A V atom (in Cl2H2NV; bonded to N and 2 Cl, and to O of the surface) of the adsorbed product of the step O-VCl3* + NH3 → O-VCl2(NH2)* + HCl (earlier: VCl4 binds at O-H and loses Cl as HCl) on α-cristobalite SiO<sub>2</sub>(101) surface with 4.9 single silanol groups per nm² (coverage 0.61 per nm²) was studied in PBEsol ΔSCF on r2SCAN+rVV10 geometries (remark: not checked against measurements; the product may have lower forms; less sure, as electrons probably drifted into a level that the hole pulls down; about the mean of a spin-split line; less sure for a transition metal in a compound), where its V 2p3/2 CLS (ref. V bonded to O and 3 Cl in VOCl<sub>3</sub> gas) equals -2.20 eV.